Simulation summary

At the GFN1-xTB (tight binding) level, hexagonal BN ([1-100] axis strained by -3.6%, remaining dimensions unchanged) shows a strain energy per atom of 33.34 meV atom⁻¹ and an applied uniaxial stress (σ > 0 for tension) of -33.28 GPa.
At the DFT-r2SCAN level, a sheet of CdSnSeTe (biaxial strain ε_∥ = +2%) shows a strain energy per atom of 4.834 meV atom⁻¹ and an average in-plane stress σ_2D (+ tensile, − compressive) of 1.004 N/m.
At the PET-MAD-S 1.6+D3(BJ) (machine-learned potential) level, cinnabar CdTe (P3_121) (+3.6% shear, axes [11-20] and [0001]) shows a strain energy per atom of 2.071 meV atom⁻¹ and a shear stress of 0.622 GPa.
According to PET-MAD-S 1.6 (machine-learned potential), Cd4ZnS5 (R3m) (+0.8% biaxial strain in the (0001) plane) has a strain energy per atom of 0.978 meV atom⁻¹ and an average of the two in-plane principal stresses (tension taken as positive) of 0.788 GPa.
According to PET-OMat-S (machine-learned potential), WMoIrCu (Pmm2) (-1% axial strain in the [010] direction) has a strain energy per atom of 1.528 meV atom⁻¹ and an applied uniaxial stress (σ > 0 for tension) of -3.487 GPa.
At the HISS level, Cu2SnTe3 (Imm2) ((010)-plane biaxial strain: +0.5%) shows a strain energy per atom of 0.476 meV atom⁻¹ and an average of the two in-plane principal stresses (tension taken as positive) of 0.519 GPa.
At the PET-OMat-S (machine-learned potential) level, LiS (P6_3/mmc) ((0001)-plane biaxial strain: +4.5%) shows a strain energy per atom of 17.21 meV atom⁻¹ and an average of the two in-plane principal stresses (tension taken as positive) of 3.564 GPa.
At the PET-OMat-S (machine-learned potential) level, TaPb2 (Fddd) (+1% axial strain in the [010] direction) shows a strain energy per atom of 0.892 meV atom⁻¹ and an applied uniaxial stress (σ > 0 for tension) of 1.145 GPa.
At the mBEEF level, In4AlP4Sb (R3m) (+0.5% axial strain in the [0001] direction) shows a strain energy per atom of 0.160 meV atom⁻¹ and an applied uniaxial stress (σ > 0 for tension) of 0.549 GPa.
According to DFT-r2SCAN, LiBa4Bi3O12 (Im-3m) ([111] axis strained by +2%, remaining dimensions unchanged) has a strain energy per atom of 2.868 meV atom⁻¹ and an applied uniaxial stress (σ > 0 for tension) of 3.363 GPa.
According to SevenNet-0 (machine-learned potential), Zr2Nb2Ge3 (C2/m) (+0.75% biaxial strain in the (001) plane) has a strain energy per atom of 0.959 meV atom⁻¹ and an average of the two in-plane principal stresses (tension taken as positive) of 1.119 GPa.
According to EAM (force field), Ti2PdNi3Al2 (P3m1) (-2% axial strain in the [1-100] direction) has a strain energy per atom of 0.910 meV atom⁻¹ and an applied uniaxial stress (σ > 0 for tension) of -0.993 GPa.
At the DFT-PBEsol level, Ga4Al3N3As4 (Imm2) (+3% biaxial strain in the (010) plane) shows a strain energy per atom of 16.91 meV atom⁻¹ and an average of the two in-plane principal stresses (tension taken as positive) of 5.297 GPa.
At the SevenNet-0 (machine-learned potential) level, W4CuAgGa2 (Pm) (+3% (001) biaxial strain, out-of-plane dimension fixed) (remark: doubtful: it relaxed to a cell whose proportions differ from the given one's by over 8%) shows a strain energy per atom of 28.46 meV atom⁻¹ and an average of the two in-plane principal stresses (tension taken as positive) of 8.956 GPa.
At the SevenNet-0 (machine-learned potential) level, double perovskite Ca3WO6 ((100)-plane biaxial strain: +1%) shows a strain energy per atom of 1.679 meV atom⁻¹ and an average of the two in-plane principal stresses (tension taken as positive) of 2.003 GPa.
According to DFT-r2SCAN, NbMoCr3C2 (Cm) (+2% uniaxial strain along [001]) has a strain energy per atom of 2.502 meV atom⁻¹ and an applied uniaxial stress (σ > 0 for tension) of 3.932 GPa.
At the PET-OMAD-S (machine-learned potential) level, Ta3Ge (I-4) ((001)-plane biaxial strain: -1.5%) shows a strain energy per atom of 8.005 meV atom⁻¹ and an average of the two in-plane principal stresses (tension taken as positive) of -4.870 GPa.
At the DFT-r2SCAN level, Ag3AuCd2O8 (P-1) ((010)-plane biaxial strain: -3.6%) shows a strain energy per atom of 20.54 meV atom⁻¹ and an average of the two in-plane principal stresses (tension taken as positive) of -7.303 GPa.
At the EDIP (force field) level, 8H-SiC (P6_3mc) ((11-20)-plane biaxial strain: -1.6%) shows a strain energy per atom of 8.190 meV atom⁻¹ and an average of the two in-plane principal stresses (tension taken as positive) of -7.975 GPa.
At the DFT-r2SCAN level, Sn6GeSi5 (P3m1) ((11-20)-plane biaxial strain: -0.75%) shows a strain energy per atom of 1.166 meV atom⁻¹ and an average of the two in-plane principal stresses (tension taken as positive) of -0.881 GPa.
According to PET-OMat-S (machine-learned potential), NaCa3Ta4N8 (R-3m) (-0.75% axial strain in the [11-20] direction) has a strain energy per atom of 0.723 meV atom⁻¹ and an applied uniaxial stress (σ > 0 for tension) of -2.575 GPa.
At the DFT-PBEsol level, In2Ga2PSb3 (P3m1) ((0001)-plane biaxial strain: -0.8%) shows a strain energy per atom of 1.271 meV atom⁻¹ and an average of the two in-plane principal stresses (tension taken as positive) of -0.824 GPa.
At the PET-OMat-S (machine-learned potential) level, CrAu5 (C2/m) (-1% axial strain in the [001] direction) shows a strain energy per atom of 0.447 meV atom⁻¹ and an applied uniaxial stress (σ > 0 for tension) of -0.797 GPa.
At the DFT-PBEsol level, BaSbH (P1) ((010)-plane biaxial strain: -1.5%) (remark: doubtful) shows a strain energy per atom of 2.280 meV atom⁻¹.